First-principles data

[MS2] NbRu2Ta [P4/mmm] (remark: doubtful: it includes the strain energy of another functional's geometry): ΔE_mix vs. P4/mmm TaRu and P4/mmm NbRu = 0.460 meV/atom
[MACE-MPA-0 (machine-learned potential)] Nb3Ru4Ta [I4/mmm] (remark: doubtful: the cell and its end members may not have kept one structure): ΔE_mix vs. P4/mmm TaRu and P4/mmm NbRu = -1.893 meV/atom